First-principles data

Compound	Case	Method	Shortest Si-Rh distance [Å]	Bader charge of the Si solute [e]	Expansion normal to the boundary, relative to the clean one [Å]
Si segregated at the fcc Rh Σ5 (310)[001] symmetric tilt GB	substituting for Rh, 1.09 solute atoms per nm²	r2SCAN	2.35	0.90	-0.04